Computed values

According to r²SCAN+rVV10, monoclinic (P21/c) HfO2 with Co on 3.12% of the cation sites and compensating vacancies on 1.56% of the O sites (stress-free, one quasi-random Hf31CoO63 cell) has a density ρ of 10.011 g/cm³ and an effective polar optical phonon frequency of 346 cm^-1.

According to rev-vdW-DF2, solid C8H24N4O4Si (SMILES CN(C)O[Si](ON(C)C)(ON(C)C)ON(C)C) (molecular solid, P21/c, 4 f.u. per primitive cell) has a density ρ of 1.229 g/cm³ and a unique-axis cell parameter of 19.067 Å.

According to r²SCAN+rVV10, wurtzite Al0.75Sc0.25N with 8.33% B on the cation sublattice ((0001) film, +3% biaxial strain, one Al32Sc12B4N48 SQS) has a density ρ of 3.240 g/cm³, an effective polar phonon frequency for E ⊥ c of 578 cm^-1 and an effective IR-active phonon frequency for E ∥ c of 476 cm^-1.

According to DFT-PBEsol, atomic site-swapping disorder in PtSi (Pnma, No. 62) (long-range atomic order 0.50, ordered limit 1, random limit 0) (remark: the perfect host distorts too; the lattice partly rebuilt itself on relaxing; a cell changed shape, which a film might not allow; not fully relaxed) has a density ρ of 11.9 g/cm³ and a volume dilatation referred to a perfect lattice of as many sites (uncertain by no less than 0.5 percentage points) of 4.1 %.

At the rev-vdW-DF2 level, solid Mo(C5H5)(CF3)(CO)3 (CF3 has SMILES F[C-](F)F) (molecular crystal, space group P1, 1 formula unit per primitive cell) shows a density ρ of 2.072 g/cm³ and a lowest Γ-point optical phonon wavenumber of 37 cm^-1.

At the r²SCAN+rVV10 level, Pca2₁ Hf0.5Zr0.5O2 with 6.25% Lu on cation sites, compensated by vacancies on 1.56% of O sites (0 GPa, Hf15Zr15Lu2O63 quasirandom supercell, single configuration) shows a density ρ of 8.309 g/cm³ and an effective polar optical phonon frequency of 306 cm^-1.

According to rev-vdW-DF2, solid Ga2(C7H10F6NO2)2(Me)4 (C7H10F6NO2 has SMILES COCCNCC([O-])(C(F)(F)F)C(F)(F)F) (hypothetical P21/c molecular crystal with 2 formula units in the primitive cell, packing taken from the In analog) (remark: the molecule's bonds changed as the crystal relaxed, so its structure may be wrong) has a density ρ of 1.747 g/cm³ and a unique-axis cell parameter of 12.094 Å.

At the DFT-PBEsol level, randomly distributed H_C substitutional defects in WC (P-6m2, No. 187) (c = 2.9/100 per lattice site, or 6% relative to C sites only) shows a density ρ of 15.8 g/cm³ and a volume dilatation referred to a perfect lattice of as many sites (uncertain by no less than 0.5 percentage points) of -0.2 %.

According to r²SCAN+rVV10, monoclinic (P21/c) HfO2 with Gd on 3.12% of the cation sites, Sc on 3.12% of the cation sites and compensating vacancies on 1.56% of the O sites (stress-free, one quasi-random Hf30GdScO63 cell) has a density ρ of 9.887 g/cm³ and an effective polar optical phonon frequency of 344 cm^-1.

According to r²SCAN+rVV10, monoclinic P21/c ZrO2 with 12.5% cation-site Gd doping and 3.12% of O sites vacant for charge compensation (0 GPa, Zr28Gd4O62 quasirandom supercell, single configuration) has a density ρ of 6.041 g/cm³ and an effective polar optical phonon frequency of 334 cm^-1.

According to rev-vdW-DF2, solid Cr(CH2SiMe3)4 (CH2SiMe3 has SMILES C[Si](C)(C)[CH2-]) (molecular crystal, space group C2/c, 2 formula units per primitive cell, an ordered model of a disordered crystal) has a density ρ of 1.076 g/cm³ and a unique-axis cell parameter of 8.888 Å.

At the r²SCAN+rVV10 level, (Y, Nb)-codoped t-HfO2 (P42/nmc) with dopants on 6.25% and 6.25% of cation sites, respectively (Hf28Y2Nb2O64 SQS supercell, one configuration, matched to the polar phase's (001) plane at 0% biaxial strain, own lowest-energy orientation) (remark: the tetragonal cell is distorted, and is tetragonal only on average) shows a density ρ of 9.923 g/cm³ and an effective polar optical phonon frequency of 195 cm^-1.

According to r²SCAN+rVV10, ZrO2, tetragonal, S.G. P42/nmc, 6.25% of cation sites occupied by Ge (Zr30Ge2O64 SQS supercell, one configuration, matched to the polar phase's (001) plane at -3% biaxial strain, own lowest-energy orientation) has a density ρ of 6.126 g/cm³ and an effective polar optical phonon frequency of 251 cm^-1.

At the r²SCAN+rVV10 level, Al,Ta-codoped polar orthorhombic HfO2 (Pca2₁) with 6.25% Al and 6.25% Ta on the cation sites ((001) film, 0% biaxial strain, one Hf28Al2Ta2O64 SQS) shows a density ρ of 10.213 g/cm³ and an effective polar optical phonon frequency of 307 cm^-1.

According to DFT-PBEsol, randomly located silicon vacancy defects (V_Si) in NiSi (Pnma, No. 62) (c = 12.0/100 per lattice site, or 24% relative to Si sites only) (remark: the lattice partly rebuilt itself on relaxing; a cell changed shape, which a film might not allow) has a density ρ of 6.57 g/cm³ and a volume dilatation referred to a perfect lattice of as many sites (uncertain by no less than 0.5 percentage points) of -14.6 %.

At the DFT-PBEsol level, randomly distributed H interstitials in WSi2 (I4/mmm, No. 139) (c = 5.8/100 per lattice site) shows a density ρ of 9.81 g/cm³ and a volume dilatation referred to a perfect lattice of as many sites (uncertain by no less than 0.5 percentage points) of 1.5 %.